Calculated properties

Calculations on orthorhombic PbCuTe2O7 (space group Pbcm, #57) with r²SCAN shifted to the HSE06 gap yield a long-wavelength limit of the optical refractive index n∞ of 2.10, a high-frequency dielectric constant of 4.40, an optical constant n at 589 nm of 2.16, a long-wavelength Δn of 0.154, a 589 nm birefringence of 0.198 and an Abbe number Vd of 22. Calculations on orthorhombic K2TiO3 (space group Cmcm, #63) with r²SCAN shifted to the HSE06 gap yield a long-wavelength limit of the optical refractive index n∞ of 1.78, a high-frequency dielectric constant of 3.18, an optical constant n at 589 nm of 1.81, a long-wavelength Δn of 0.067, a 589 nm birefringence of 0.071 and an Abbe number Vd of 36.